DFT results

compound & system & theory & remark & q(E$_F$ = E$_{VBM}$), a-In$_3$GaZn$_2$O$_8$ [e] & stable defect charge for the Fermi level at the bottom of the conduction band of amorphous In$_3$GaZn$_2$O$_8$ [e] \\
\hline
C_O near the a-Al$_2$O$_3$/a-In$_3$GaZn$_2$O$_8$ interface & d$_{int}$ = 2.3 Å (in a-In$_3$GaZn$_2$O$_8$, from interface #1) & HISS & one site in one model; shallow levels aren't counted; a nearby site is lower; a lower state of another sort isn't counted; includes a wider rearrangement of the stack & 6 & 4 \\